pristine (001) facet of monoclinic-phase HfO2, ordered monolayer of the sulfonic acid C6H6O3S (R-SO3H → RSO3* + H*, R = phenyl, H* on a surface anion), Γ = 3.79 molecules nm⁻², 2/cell / rev-vdW-DF2 (remark: this kind of calculation missed its lab check; such changes were mostly too negative; the surface may rebuild to a lower form) / change in work function on coating (the step in the vacuum level, with no band bending) -1.85 eV
adsorbate-free Ta(110) surface, ordered monolayer of the sulfonic acid C10H5F17O3S (R-SO3H → RSO3* + ½ H2, R = 1H,1H,2H,2H-perfluorodecyl), Γ = 3.26 molecules nm⁻², 1/cell / rev-vdW-DF2 (remark: this kind of calculation missed its lab check; such changes were mostly too negative) / change in work function on coating -1.34 eV
adsorbate-free Cu(110) surface, ordered monolayer of the phosphonic acid C12H27O3P (R-PO(OH)2 → RPO3H* + ½ H2, R = dodecyl), Γ = 3.19 molecules nm⁻², 2/cell / BEEF-vdW on rev-vdW-DF2 geometries (remark: this kind of calculation missed its lab check; such changes were mostly too negative; a thicker slab binds a little more weakly) / change in work function on coating -0.99 eV
pristine MgO(100), ordered monolayer of the thiol C8H18S (R-SH → RS* + H*, R = octyl, H* on a surface anion), Γ = 3.25 molecules nm⁻², 2/cell / optB88-vdW on rev-vdW-DF2 geometries (remark: this kind of calculation missed its lab check; such changes were mostly too negative; protons moved, so the layer isn't quite the equation's product) / change in work function on coating (the step in the vacuum level, with no band bending) 0.86 eV